Q: What does r²SCAN give for MgCd3(CO3)4 (R-3)?
A: The net magnetic moment is 0.0 μB per atom.

Q: What does r²SCAN give for ScRh3Sn2 (P-3m1)?
A: The calculated band gap is 0.0 eV.

Q: What does HSE give for Hf3SiO8 (I-42m)?
A: The calculated band gap is 6.3 eV.

Q: What does r²SCAN give for Er3Ag4Sn4 (Immm) (remark: 4f moments left out)?
A: The net magnetic moment is 0.0 μB per atom.

Q: What does r2SCAN+rVV10 give for Ruddlesden-Popper Sr3Fe2O6?
A: The shear modulus is 62 GPa and the Young's modulus is 160 GPa.

Task: estimate the r2SCAN+rVV10 result for La3Sn(221) surface (Pm-3m).
Answer: surface energy 1.0 J/m²

Task: estimate the r²SCAN result for interstitial C in Zr3Pd4 (R-3).
Answer: binding energy of one added C atom -0.13 eV, volume that one added C atom takes up 5.6 Å³ and change of the cell's net moment with one C atom added 0.00 μB

Q: What does r²SCAN give for the (10-11) surface of SrNi2Pt3 (P6/mmm)?
A: The surface energy is 1.7 J/m².

Q: What does r²SCAN give for α-Zr5Si4(101) surface?
A: The work function is 4.4 eV.

Task: estimate the r²SCAN result for Gd3BiO3(10-2) surface (C2/m).
Answer: adsorption energy of whole N2 in r2SCAN -0.91 eV

Task: estimate the r²SCAN result for the (101) surface of PdPt3 (I4/mmm).
Answer: surface energy 2.0 J/m²

Task: estimate the the study of adsorption in HSE06 (starting from r2SCAN's structures) result for AgIn2AsSe2(010) surface (Cc) (slab: large).
Answer: adsorption energy of CO by HSE06 -0.20 eV

Q: What does HSEsol give for chalcopyrite MgGeAs2?
A: The formation energy is -0.3 eV per atom.

Q: What does r²SCAN give for TbPtSn (P-62m)?
A: The bulk modulus is 120 GPa.

Q: What does r2SCAN+rVV10 give for CsCd2Cl5 (Cmcm)?
A: The bulk modulus is 26 GPa.

Task: estimate the r2SCAN+rVV10 result for TaRhTe4 (Pmn2_1).
Answer: formation energy -0.5 eV per atom

Task: estimate the r²SCAN result for NdCuIn (P-62m).
Answer: formation energy -0.5 eV per atom

Q: What does r²SCAN give for Pd5Si2 (C2/c)?
A: The mean energy of a set of vacancies is 1.08 eV.

Task: estimate the r2SCAN+rVV10 result for Nb2C (P-3m1).
Answer: density 7.80 g/cm³, energy above competing phases 11 meV/atom, cohesive energy 7.68 eV/atom and states at Fermi level 0.28 per eV per atom
Measurements on it find a density of 7.85 g/cm³ (Mo2C type, x-ray). Measurements on Nb2C (hexagonal, P63/mmc) find a cohesive energy of 8.1 eV per atom (atomization energy from thermochemical data at 298 K).

Task: estimate the r²SCAN result for Ti4PdCu (Cmmm).
Answer: shear modulus 53 GPa and Young's modulus 141 GPa

Task: estimate the a search for hops corrected in HSE06 (with a learned potential, which alone relaxed some or all structures) result for ZnGaAlO4 (Imma) (ion: H, by: interstitial, directions: 3).
Answer: migration barrier for interstitial H in all three directions, by HSE06 0.51 eV

Q: What does r²SCAN give for Mg8Hg3BeS12(3-12) surface (P1)?
A: The surface energy is 0.5 J/m².

Q: What does r2SCAN+rVV10 give for Na2PtSe2(021) surface (Cmc2_1)?
A: The surface energy is 0.5 J/m².

Q: What does r²SCAN give for the (110) surface of chalcopyrite CdGeAs2 (I-42d) (remark: on (110), C next to Ge, O to As and Cd)?
A: The barrier to splitting gaseous CO2 in r2SCAN is 1.688 eV, the barrier to splitting adsorbed CO2 in r2SCAN is 1.88 eV, the transition-state energy for splitting CO2 in r2SCAN is 1.69 eV and the energy of CO2's fragments side by side in r2SCAN is 1.64 eV.

Task: estimate the r²SCAN result for Gd4C2Cl5(001) surface (Immm).
Answer: surface energy 0.2 J/m²

Q: What does r2SCAN+rVV10 give for Ba2HfTiO6(210) surface (Fm-3m)?
A: The surface energy is 1.6 J/m².

Q: What does r²SCAN give for Ba4Pd3(211) surface (I-43d)?
A: The surface energy is 0.5 J/m².

Task: estimate the RPBE result for ScMoB4(10-12) surface (P6/mmm) (slab: large).
Answer: adsorption energy of H by RPBE -0.89 eV, adsorption energy of S by RPBE -2.11 eV and adsorption energy of H less that of S by RPBE 1.22 eV

Task: estimate the r2SCAN+rVV10 result for CsAg2BiS3(100) surface (P2_1/c).
Answer: surface energy 0.3 J/m²

Task: estimate the RPBE result for SrNi2BiSb (P21/m).
Answer: adsorption energy of H by RPBE -0.227 eV

Q: What does r²SCAN give for corundum (Al2O3)?
A: The density is 3.99 g/cm³, the energy above competing phases is -313 meV/atom and the cohesive energy is 6.45 eV/atom.
Measurements on Al2O3 (R-3c) find a density of 3.9 g/cm³ (corundum, sapphire) and a cohesive energy of 731 kcal/mol (corundum).

Q: What does r2SCAN+rVV10 give for MgZrO3(11-20) surface (R-3)?
A: The semilocal ionisation energy is 7.67 eV and the semilocal electron affinity is 2.61 eV.